Simulation summary

[PET-OMAD-S (machine-learned potential)] Cu4C4N4Se3S [Cm]: shear sound speed (polycrystalline) = 2.101 km s⁻¹, Debye temperature (elastic) = 266.2 K
[MS1] Zr5Ge3O [P-31m], Hf substituting for Zr (8-fold site), 1 in 30: average DOS within approximately ±0.4 eV of the Fermi level = 0.413 states/eV per atom
[optB86b-vdW+SOC] SrCrNiP2 [I-4m2], (100) surface, 3.8 Å film: work function Φ = 4.33 eV
[hybrid DFT (HSE06)] Zn7Al [Fm-3m], Si substituting for Al, 1 in 4 (remark: doubtful): energy of substitution = 0.72 eV
[DFT (PBEsol)] SnGe4S2Te3 [Cm], neutral S_Ge center (site 1 of 4), relative to the pure elements, supercell of 30 atoms: energy of formation = 1.23 eV
[optB86b-vdW] MnNi3Te4 [P-43m] (remark: not the ground state): total magnetic moment per atom = 0.28 μ_B/atom
[hybrid DFT (HSE06)] SrBiBS4 [P-1], neutral H_i center, 28-site supercell: calculated width of the largest electronic gap close to EF = 2.212 eV, calculated energy of the lowest unoccupied state relative to the highest occupied state = 0.000 eV
[DFT (r2SCAN)] InGeTe3 (010) [P2_1/m], film 6.4 angstroms in thickness: ⟨dNN⟩ = 2.727 Å, extent of the slab's atomic coordinates along the surface normal = 5.317 Å, min. internuclear distance = 2.681 Å
[DFT (PBEsol)] Zr3Co2PdAl3 [P31m], neutral v_Al center, relative to the pure elements, supercell of 27 atoms: energy of formation = 2.50 eV
[vdW-DF3-opt2] Hf2RuRh [P4/mmm]: formation energy from the elements = -0.83 eV per atom
[optPBE-vdW] PbCd5S3Te3 [Cm]: calculated width of the largest electronic gap close to EF = 1.001 eV, calculated energy of the lowest unoccupied state relative to the highest occupied state = 1.001 eV
[optB88-vdW] Fe5Ir (110) [P4/mmm], film 7.9 angstroms in thickness (remark: doubtful: it includes the strain energy of another functional's geometry): surface energy σ = 2.81 J/m^2
[PBEsol+D4] Li2UN2 [P-3m1], (11-20) surface, 5.2 Å film: surface energy σ = 1.66 J/m^2
[BEEF-vdW] Ag3CuCo2Sn2 [R-3m] (remark: doubtful): spin polarization near the Fermi level = -23.56 %, highest spin moment of any atom = 0.366 μ_B
[WC] PdAuCu3 [C2/c], (001) surface, 8.7 Å film: calculated energy band gap = 0.00 eV
[HISS] Nb4Pd5 [I4/mmm]: average DOS within approximately ±0.4 eV of the Fermi level = 0.547 states/eV per atom
[r2SCAN+SOC] RhSb [Pnma], (001) surface, 6.3 Å film: average DOS within approximately ±0.2 eV of the Fermi level = 0.386 states/eV per atom
[DFT (r2SCAN)] Sr3Cu2Zn2Sb4 [P-3m1], Ga_Zn center, 1 out of 6 (remark: doubtful): total spin magnetic moment of the cell = 0.333 μ_B, highest spin moment of any atom = 0.046 μ_B
[r2SCAN+D3(BJ)] Hf2TiS4Se2 [P-3m1]: lattice parameter along the a axis = 3.601 Å, c = 17.72 Å
[TM] chalcopyrite AgGaSe2, Cu_Ga center, 1 out of 8 (remark: doubtful: the moment doesn't fit the electron count, so bands are partly filled on this k-mesh): total spin magnetic moment of the cell = 0.997 μ_B, highest spin moment of any atom = 0.158 μ_B
[DFT (r2SCAN)] Pd15PtGe8Si8 [I4mm]: average DOS within approximately ±0.4 eV of the Fermi level = 0.253 states/eV per atom
[MACE-MPA-0 (machine-learned potential)] Y2Ni2Sn [Immm]: formation energy from the elements = -0.60 eV per atom
[HSE12] TaRu2Ge, (100) film, about 8 Å thick (on the ordered crystal's own axes): average DOS within approximately ±0.2 eV of the Fermi level = 0.521 states/eV per atom
[r2SCAN+SOC] MgNbPd6 [P4/mmm], neutral Mg_Nb center, relative to the pure elements, supercell of 32 atoms (remark: doubtful: it includes the strain energy of another functional's geometry): energy of formation = 0.36 eV
[optPBE-vdW] MoCoGa [I4mm], neutral Mo_Ga center, relative to the pure elements, supercell of 27 atoms (remark: doubtful: it includes the strain energy of another functional's geometry): energy of formation = 1.21 eV
[DFT (r2SCAN)] NbRu3Al2 [P4/mmm]: lattice parameter along the a axis = 3.074 Å, c = 9.017 Å
[DFT (r2SCAN)] HfPt3Pd4 [C2/m], Ti substituting for Hf, 1 in 4: average DOS within approximately ±0.4 eV of the Fermi level = 0.788 states/eV per atom
[hybrid DFT (HSE06)] CaHSBr [P6_3mc], Se_Br center, 1 out of 18: lattice parameter along the a axis = 4.364 Å, c = 13.04 Å, ⟨dNN⟩ (dopant site, 6-fold coordination) = 3.234 Å, volume change per atom = -0.124 %
[hybrid DFT (HSE06)] CrIr5 [P-62m], (10-10) surface, 8.1 Å film: calculated energy band gap = 0.00 eV
[r2SCAN+SOC] Ag2Cu7 (110) [I4/mmm], film 5.8 angstroms in thickness: work function Φ = 4.58 eV
[DFT (r2SCAN)] modified-fluorite RuO2, As_O center, 1 out of 16: energy of substitution = 4.44 eV
[DFT (PBEsol)] Ti2FeCoSb2 (11-20) [R3m], film 8.2 angstroms in thickness: surface energy σ = 1.81 J/m^2